Formula  Functional  Remark  ΔE_diss(0 K) [eV]
HfBr2⁺ + Br dissociation pathway of isolated HfBr3⁺  ωB97M-V//ωB97X-D3(BJ)  not checked against measurements  4.24
gas-phase dissociation WCl5(NHMe2)⁻ → WCl4(NHMe2)⁻ + Cl  ωB97M-V//ωB97X-D3(BJ)  not checked against measurements; far from the other functionals  3.81